compound; space group; method; result
hexagonal SrGaSi; #187; AM05; "resistivity times mean free path, ρλ (in the basal plane) 15.68 10⁻¹⁶ Ω m²; resistivity times mean free path, ρλ (along c) 30.13 10⁻¹⁶ Ω m²"
orthorhombic CaMg3O4; #65; PET-OMAD-S (machine-learned potential); volume 10 Å³/atom